At the OFR2 level, Ag3AuIn8 (Pm-3m) (remark: doubtful: it includes the strain energy of another functional's geometry) shows a ΔH_mix relative to AuIn2 (Fm-3m) and AgIn2 (Fm-3m) of 0.664 meV atom⁻¹.
At the OFR2 level, AgAu3In8 (Pm-3m, cubic) (remark: doubtful: it includes the strain energy of another functional's geometry) shows a ΔH_mix relative to AuIn2 (Fm-3m) and AgIn2 (Fm-3m) of 0.657 meV atom⁻¹.